Simulation summary

Q: What does HSE12s give for VCo2Pb (space group I4/mmm, #139) (cell parameters taken from VCo2Ge)?
A: The magnetization M is 1.1 μ_B/atom.

Q: What does r²SCAN give for Mn3NbZn8 (space group P3m1, #156)?
A: The N(E) within ~0.4 eV of EF is 0.442 states/eV per atom, the electron spin polarization in an energy window around EF is -16.66 % and the largest on-site spin moment is 4.038 μB.

Task: estimate the SevenNet-0 (machine-learned potential) result for Pt3Ni3Cd2 (space group Pmmm, #47).
Answer: bulk modulus B0 171 GPa

Q: What does AM05 give for FeRh4CuGa2 (space group P4/mmm, #123)?
A: The magnetization M is 0.6 μ_B/atom.

Q: What does r²SCAN give for Y3P2Bi (space group P-3m1, #164) (cell parameters taken from Y3As2Bi)?
A: The N(E) within ~0.4 eV of EF is 0.194 states/eV per atom.

Q: What does PBEsol give for Mo3Ni5 (space group Pmm2, #25)?
A: The formation enthalpy is 0.0 eV atom⁻¹.

Task: estimate the OFR2 result for Ir7Sn (space group Fm-3m, #225).
Answer: N(E) within ~0.2 eV of EF 0.785 states/eV per atom

Q: What does r²SCAN50 give for Ba2SiO4 (space group P21/m) (-1.2% biaxial strain in the (100) plane)?
A: The computed minimum direct band gap is 9.250 eV.

Q: What does PET-OMAD-S (machine-learned potential) give for SbAl4PAs4 (space group Imm2) (at 4 GPa)?
A: The volume per atom is 23 Å³ per atom.

Q: What does PBEsol give for TiTcNiAl (space group F-43m) (on the lattice of TiTcPtAl)?
A: The bulk modulus B0 is 145 GPa.

Q: What does BEEF-vdW give for Ba4Sr6PdPt (space group Pmmm, #47) (remark: doubtful: it includes the strain energy of another functional's geometry)?
A: The formation enthalpy is -0.3 eV atom⁻¹.

Q: What does r²SCAN give for Zr2Nb4TaMoGe4 (space group I4mm, #107)?
A: The N(E) within ~0.4 eV of EF is 0.533 states/eV per atom, the elastic constant C11 is 358.3 GPa, the elastic constant C12 is 46.49 GPa, the elastic constant C13 is 99.04 GPa, the elastic constant C33 is 341.5 GPa and the elastic constant C44 is 55.79 GPa.

Task: estimate the MACE-MPA-0 (machine-learned potential) result for InSc2Ni (space group P4/mmm, #123).
Answer: bulk modulus B0 80 GPa

Task: estimate the vdW-DF-cx result for TaPt3 (space group I4/mmm, #139) (remark: doubtful: it includes the strain energy of another functional's geometry).
Answer: formation enthalpy -0.7 eV atom⁻¹

Task: estimate the r²SCAN result for MgCd2Te3 (space group Cc, #9).
Answer: hole eff. mass (directional harmonic avg.) 0.302 m_0

Task: estimate the MEAM (force field) result for Cr3Co (space group Pm-3n, #223) (ε_[001] = -1.6%, uniaxial).
Answer: strain energy 3.841 meV atom⁻¹ and uniaxial stress σ (positive in tension) -6.432 GPa

Task: estimate the PET-OMat-S (machine-learned potential) result for CaTaNbCo3 (space group I4/mmm, #139).
Answer: bulk modulus B0 113 GPa

Q: What does r²SCAN+D3(BJ) give for SbAs5S3Se6 (space group Cm, #8)?
A: The minimum first-shell coordination distance d_min of S is 2.374 angstrom and the maximum first-shell bond length around sulfur is 3.089 angstrom.

Q: What does PET-OMat-S (machine-learned potential) give for Zn2SbFe3O8 (space group R-3m, #166) (remark: without LO-TO splitting)?
A: The highest optical phonon frequency at Γ is 624 cm⁻¹.

Task: estimate the PBEsol result for Sr2IrRhZn4 (space group Amm2, #38) (cell parameters taken from Ca2IrRhZn4).
Answer: N(E) within ~0.2 eV of EF 0.437 states/eV per atom

Q: What does PBEsol give for HfMnGaC (space group P-6m2, #187)?
A: The volume per atom is 13 Å³ per atom.

Task: estimate the r²SCAN+SOC result for In3AuAl3Ge2 (space group P-62m) (+1.2% biaxial strain in the (10-10) plane).
Answer: N(E) within ~0.2 eV of EF 0.338 states/eV per atom

Q: What does GW (G₀W₀@PBE) give for SrCa2Sc4O9 (space group R32, #155)?
A: The computed minimum direct band gap is 5.739 eV.

Q: What does HSE06 give for CaTlInPbBr6 (space group R3, #146)?
A: The computed Eg is 3.9 eV.